Computed values

Formula  Space group  System  Functional  Result
P₂Te₃  P2₁  NM calculation  r²SCAN+rVV10  volume per atom 30.8 Å3/atom
Li₂GeBr₄  P4/mmm  -  r²SCAN+rVV10  net magnetization 0.00 μB/atom